YWN3 (C2/c) was studied in DFT-r2SCAN, where its formation energy equals -1.21 eV atom⁻¹.

The (130) surface of InNb3O9 (P21/c) was studied in r2SCAN+rVV10, where its E_surf equals 1.16 J/m^2.

Within r2SCAN+rVV10, Pt3Hf2 (Cmcm) is found to have a G of 65 GPa and a Young's modulus (Y) of 176 GPa.

Within DFT (LDA), Al4Ag3 (R-3m) is found to have a mass per unit volume of 6.48 g/cc, an E_hull (compound itself excluded from the hull) of 32 meV atom⁻¹ and a DOS at EF of 0.29 per eV per atom.

Within r2SCAN+rVV10, the (2 1 1) face of MnZn3Se4 (P-43m) is found to have an E_surf of 0.79 J/m^2.

Within G₀W₀@r2SCAN, antiperovskite BiCa3N (Pm-3m) is found to have a G₀W₀ valence-band complexity factor of 1.9, a G₀W₀ quasiparticle hole mass in the direction of smallest mass of 0.19 m_0, a one-shot GW effective mass of holes in the heaviest direction of 0.19 m_0, an assured Fermi surface complexity factor for holes from G0W0 of 1.9 and an assured hole density-of-states effective mass (G0W0) of 0.29 m_0.

V2AlO6 (P21) (temperature: 300) was studied in Boltzmann equation in the hybrid HSE06 (remark: without scattering by spins), where its κl,avg (HSE06, T = 300 K) equals 6.99 W m⁻¹ K⁻¹, its smallest principal value of the HSE06 BTE lattice thermal conductivity tensor at room temperature equals 5.58 W m⁻¹ K⁻¹ and its max-to-min anisotropy ratio of the phonon thermal conductivity at room temperature from HSE06 BTE calculations equals 1.75.

NiFe3Dy2 (R-3m) was studied in DFT-r2SCAN, where its formation energy equals -0.10 eV atom⁻¹.